First-principles data

Task: estimate the harmonic transition-state theory on RPBE//rev-vdW-DF2 result for the elementary step SiH3Cl* → SiH3* + Cl* on the Co/Si-terminated CoSi(100) surface precovered by 3.2 Me-amd nm⁻² (1.56 nm² cell, Me-amd: N,N'-dimethylacetamidinate) (remark: the layer has a lower arrangement that the search missed).
Answer: log10 of the reactive sticking probability at 300 °C, assuming no blocking by the layer -20.2